DFT results

crystal & symmetry & functional & formation enthalpy [eV per atom] \\
\hline
YCuMo2O8 & P-1 & hybrid DFT (HSE06) & -2.2 \\